{"compound": "hexagonal Al₃La₃MnSn₂", "space_group": "P-62m, no. 189", "method": "r2SCAN meta-GGA", "sizes of spin moments (with spin-orbit coupling, Mn) [μB]": 3.74}
{"compound": "cubic CoCuGaHf", "space_group": "F-43m, no. 216", "method": "r2SCAN meta-GGA", "sizes of spin moments (with spin-orbit coupling, Co) [μB]": 1.40}
{"compound": "monoclinic I₆PuRb", "space_group": "C2/m, no. 12", "method": "r²SCAN+rVV10", "sizes of spin moments (with spin-orbit coupling, Pu) [μB]": 4.10, "sizes of spin moments (with spin-orbit coupling, I) [μB]": 0.10}
{"compound": "Sr2YWO6", "space_group": "C2/m", "method": "r²SCAN+U", "sizes of spin moments (with spin-orbit coupling, W) [μB]": 0.41}